crystal	symmetry	system	functional	remark	d_min(As–Si), q = -3 [Å]	As displacement from the ideal lattice site, charge state -3 [Å]
Si2ON2	Cmc21	As on N's site	HSE06 hybrid DFT	this charge state isn't settled	2.19	2.26